Simulation summary

Task: estimate the DFT (PBEsol) result for rhombohedral Zn7S2Se3Te2 (R3m).
Answer: lowest zone-center optical phonon frequency (negative if imaginary) 26.98 cm^-1

Task: estimate the r2SCAN+SOC result for tetragonal GaInCu2S4 (I-42m).
Answer: direction-averaged hole mass m_h (harmonic mean) 0.396 m_0